crystal & space group & case & functional & remark & result \\
\hline
B19 MoPt & - & +1% strain applied along the [100] axis & revTPSS & - & density of states N(E) averaged over approximately E_F ± 0.2 eV 0.727 states/eV per atom; average electron speed at the Fermi level 3.759 10⁵ m/s \\
Mg3Nb6O11 & P-3m1 & -2.25% biaxial strain in the (0001) plane & GGA-PBEsol & - & elastic strain energy 14.46 meV per atom; half-trace of the in-plane stress tensor (compression negative) -8.618 GPa \\
HfO3 & R-3m & - & MS-B86bl & - & density of states N(E) averaged over approximately E_F ± 0.4 eV 1.153 states/eV per atom \\
Ti4MoGeSi2 & #44 & - & r²SCAN+SOC & doubtful: it includes the strain energy of another functional's geometry & ΔH_f -0.4 eV atom⁻¹ \\
AlNbO4 & #18 & -0.5% biaxial strain parallel to (100) & optPBE-vdW & - & average volume per atom 10 Å³ per atom \\
Mn4CuTe8 & #216 & - & PET-OMat-S (machine-learned potential) & - & isotropic aggregate V_P 2.870 km s⁻¹; isotropic aggregate V_S 1.505 km s⁻¹; Debye temperature from elastic constants 168.1 K \\
Ba2SrO3 & C2/m & C2/m order & GGA-PBEsol & - & average volume per atom 19 Å³ per atom \\
Ba2PtNi3 & #166 & - & r²SCAN+rVV10 & - & ΔH_f -0.1 eV atom⁻¹ \\
TaIn2 & #180 & in the TaSn2 lattice & r²SCAN & - & mean nearest-neighbour distance 2.900 Å; ⟨d_NN⟩ (In site, 10-fold coordination) 3.030 Å \\
MgBeMn2Te4 & #8 & - & r²SCAN & - & CBM effective mass 2.13 m₀ \\
BaPtSn & #198 & - & PET-OMat-S (machine-learned potential) & - & polycrystalline shear modulus in the Voigt-Reuss-Hill approximation 14.12 GPa; Young's modulus E in the Hill approximation 38.89 GPa; c11 70.35 GPa; c12 44.01 GPa; c44 14.79 GPa; ν_H 0.377 \\
VSe & #194 & - & WC & not the ground state & density of states N(E) averaged over approximately E_F ± 0.2 eV 0.944 states/eV per atom; average electron speed at the Fermi level 2.386 10⁵ m/s; spin polarization near the Fermi level 57.05 %; largest local spin magnetic moment μ_spin 2.202 μB \\
Cs2TeCl4Br2 & #139 & - & r²SCAN & - & hole effective mass (harmonic mean over directions) 1.488 m₀ \\
ordered CdAlSi0.5Ge0.5O4F & #5 & under uniaxial strain of -2.4% in the [010] direction, other dimensions fixed & PBEsol+D3(BJ) & - & computed minimum direct energy gap 2.758 eV \\
PdS2Br6 & #2 & P = 2 GPa & TASK & doubtful & hole effective mass (harmonic mean over directions) 0.789 m₀ \\
Ge2As2Te5 & #164 & under uniaxial strain of +1.5% in the [0001] direction, other dimensions fixed & HSE06 & - & computed minimum direct energy gap 0.663 eV \\
B6P3AsSb2 & #156 & - & r²SCAN & - & Debye temperature from elastic constants 701.0 K \\
C16H14IN3Se2 & #1 & - & r²SCAN+D3(BJ) & - & crystal density 2.107 g/cm^3; mean nearest-neighbour distance 1.227 Å; a-axis length 4.093 Å; cell parameter along the b axis 7.893 Å; cell length c 13.25 Å; ⟨d_NN⟩ (Se site, 2-fold coordination) 1.921 Å \\
Ni3ZnO7 & #148 & - & r²SCAN & - & average volume per atom 10 Å³ per atom \\
VSn2PtS8 & P2/m & - & rev-vdW-DF2 & - & average volume per atom 21 Å³ per atom \\
Bi2Au2Sn & P3m1 & - & r²SCAN & - & crystal density 11.61 g/cm^3; mean nearest-neighbour distance 2.910 Å; a-axis length 4.324 Å; cell length c 8.221 Å; mean distance between the Bi site and its first-shell neighbors 3.194 Å \\
TaPt2Al5 & #139 & in the TaNi2Al5 lattice & r²SCAN & - & mean nearest-neighbour distance 2.564 Å; ⟨d_NN⟩ (Pt site, 12-fold coordination) 2.649 Å \\
Ca2MgHgAs4 & I-4m2 & - & PET-MAD-S 1.6 (machine-learned potential) & - & lowest Γ-point phonon frequency excluding acoustic modes (imaginary reported as negative) -196.3 cm^-1 \\
MgCdZnSe2S & #1 & ordered P1 structure with 50% unlike-atom pairs & HSE06 & - & configurational energy (C2 ordering taken as zero) -0.082 meV per atom \\